DFT results

Crystal  Symmetry  System  Method  Average volume per atom [Å³ per atom]
TaPd6Al  P4/mmm  +2% uniaxial strain along [001]  DFT-r2SCAN  15.0
BaCuSO  No. 47  -1.5% [001] uniaxial strain  DFT-HSE06  20.1
lead ruthenium tantalum oxide (Pb₂RuTaO₆)  No. 123  -1% (110) biaxial strain  DFT-r2SCAN  12.8
tin silicide (SnSi₂)  No. 225  -  DFT-PBEsol  22.6